bare W(110), one impact of a neutral 5 eV Cl atom, incident along the normal, on a line that passes 0.87 Å from W at the top and 0.84 Å from W 2.1 Å below the top, slab at 0 K by r2SCAN molecular dynamics (remark: one trajectory, not a mean) → greatest depth of the Cl (below the host's highest atom, negative above it) -1.42 Å, closest approach of the projectile to any W atom 1.76 Å